Compound & Case & Functional & Remark & Result \\
\hline
amorphous SiO$_{2}$ surface with an OH density of 4.1 nm⁻² & etch step (*O)2SiF(OH) + HCl(g) → (*O)2SiClF + H2O(g) (HCl replacing OH), starting geometry around one Si atom: Si-F bond of 1.59 Å, Si-O bonds of 1.59, 1.61 and 1.63 Å, in a cell of 1.45 nm² & RPBE//r2SCAN+rVV10 & r2SCAN+rVV10 missed its lab check on barriers; one patch of a glass that a learned potential made; one site of one small amorphous model; the reference surface relaxed to a lower form; the surface is metastable, as it has a lower form & energy barrier from the adsorbed state 0.91 eV; energy of the transition state relative to the isolated reactants 0.95 eV; reverse barrier from the adsorbed products 0.82 eV; overall activation barrier including product desorption (maximum energy increase from any state to a subsequent one) 0.95 eV \\
clean Si(001)-(2×1) under +3.0% biaxial strain & reaction Si2H6(g) → SiH3* + SiH3* (dissociative adsorption; the two halves go to facing atoms of two dimer rows) at whichever two nearby dimer atoms give the lowest path (bare Si and bare Si), A = 2.51 nm² per surface cell & r2SCAN+rVV10 & this method missed its lab check on barriers; a bare dimer is flat rather than buckled in some state; a barrierless path may exist; a spin crossing wasn't calculated; on this stretched face a flat dimer may be lower & energy barrier measured from the adsorbed state 0.50 eV; apparent activation energy (TS relative to the separated reactants) -0.12 eV; ΔE‡_rev 2.41 eV; energetic span of the reaction path (largest rise from any state to a later one) 0.50 eV \\
bare Ir(111) surface & reaction OH* → O* + H* (ligand's decomposition on a metal; following H2O → OH* + H), A = 1.02 nm² per surface cell & RPBE//r2SCAN+rVV10 & - & reaction barrier 0.96 eV; ΔE‡_rev 1.12 eV \\
(100) surface of β-ZrF$_{4}$ & ligand transfer F* + AlCl(CH3)2 → CH3* + AlFCl(CH3), which hands CH3 to a top Zr atom (originally bonded to 6 F), surface area of 1.54 nm² per cell & ωB97M-V//r2SCAN+rVV10 & r2SCAN+rVV10 missed its lab check on barriers; a higher saddle may lie on the way; the barrier may be largely the molecule's release from another site & energy barrier from the adsorbed state 0.89 eV; energy of the transition state relative to the isolated reactants -0.89 eV; reverse barrier from the adsorbed products 0.59 eV; overall activation barrier including product desorption (maximum energy increase from any state to a subsequent one) 2.18 eV \\
bare Cu(111) surface & reaction C2H5S* + H2 → EtSH + H* at a full inhibitor layer of ethanethiol (bound by EtSH → C2H5S* + ½ H2; 6.1 per nm²), A = 1.48 nm² per cell & optB88-vdW//r2SCAN+rVV10 & r2SCAN+rVV10 missed its lab check on layers' densities and losses; a higher saddle may lie on the way & reaction barrier from the adsorbed state 1.09 eV; apparent barrier (transition state vs. separated reactants) 1.04 eV \\
amorphous Si$_{3}$N$_{4}$ with 4.3×10¹⁴ cm⁻² NH$_{2}$ and 4.3×10¹⁴ cm⁻² NH & reaction N-H* + AlMe2(OiPr) → N-AlMe2* + iPrOH (AlMe2(OiPr) = isopropoxodimethylaluminium), A = 1.16 nm² per cell & r2SCAN+rVV10 & this method missed its lab check on barriers; a lower path may exist; its edge-sharing tetrahedra may be unusually reactive; one patch of a glass that a learned potential made; the slab has a lower form & reaction barrier from the adsorbed state 0.66 eV; apparent barrier (transition state vs. separated reactants) -1.32 eV \\
bare Al$_{2}$O$_{3}$(0001) (α phase) & reaction MoF6 → MoF5* + F* (dissociative adsorption), A = 1.37 nm² per surface cell & rev-vdW-DF2//r2SCAN+rVV10 & r2SCAN+rVV10 missed its lab check on barriers; a barrierless path may exist; a lower path may exist; the path was followed in a higher electronic state; the saddle covers only part of the step; the saddle may be that of another motion; the surface has already gained unpaired spins & energy barrier measured from the adsorbed state 0.80 eV \\
bare Ru(0001) surface & reaction TiCl4 → TiCl3* + Cl*, A = 1.01 nm² per cell & optB88-vdW//r2SCAN+rVV10 & r2SCAN+rVV10 missed its lab check on barriers; a higher saddle may lie on the way; other bonds change too & reaction barrier from the adsorbed state 0.22 eV; apparent barrier (transition state vs. separated reactants) -2.67 eV \\
bare Pt(111) & reaction Mo(MeCp)(CO)2(NO) → Mo(MeCp)(CO)(NO)* + CO* (Mo(MeCp)(CO)2(NO) = dicarbonyl(methylcyclopentadienyl)(nitrosyl)molybdenum), 1.07 nm² cell & RPBE//r2SCAN+rVV10 & r2SCAN+rVV10 missed its lab check on barriers; a lower path may exist; its electronic state is in doubt & reaction barrier from the adsorbed state 0.30 eV; apparent barrier (transition state vs. separated reactants) -0.26 eV \\
otherwise H-capped (000$\bar{1}$) surface of the 4H polytype of SiC & reaction H(g) + SiH3* → SiH2* + H2(g) (abstraction by a radical) at a surface C atom, an adjacent carbon terminated by hydrogen, lateral cell area 0.98 nm² & rev-vdW-DF2//r2SCAN+rVV10 & r2SCAN+rVV10 missed its lab check on barriers; the saddle may be that of another motion & reaction barrier with respect to the adsorbed initial state 0.01 eV; ΔE‡ relative to separated reactants -0.08 eV; reverse barrier from the adsorbed products 0.81 eV; overall E$_{a}$ (max. rise from any state to a later state, incl. desorption) 0.06 eV \\
amorphous HfO$_{2}$ surface with an OH density of 6.7 nm⁻² & reaction CH3S* + H* → MeSH at a full inhibitor layer of methanethiol (bound by MeSH + OH* → CH3S* + H2O; 3.3 per nm²), A = 1.19 nm² per cell & rev-vdW-DF2//r2SCAN+rVV10 & r2SCAN+rVV10 missed its lab check on layers' densities and losses; an unconfirmed saddle; one patch of a glass that a learned potential made & activation energy barrier 0.72 eV \\
amorphous AlF3 & ligand transfer F* + AlCl(CH3)2 → CH3* + AlFCl(CH3), which hands CH3 to a top Al atom (originally bonded to 5 F), 1.39 nm² cell & HSE06-D3(BJ)//r2SCAN+rVV10 & r2SCAN+rVV10 missed its lab check on barriers; a higher saddle may lie on the way; one site of one small amorphous model; the barrier may be largely the molecule's release from another site & energy barrier from the adsorbed state 1.47 eV; energy of the transition state relative to the isolated reactants -0.66 eV; reverse barrier from the adsorbed products 1.16 eV; overall activation barrier including product desorption (maximum energy increase from any state to a subsequent one) 2.05 eV \\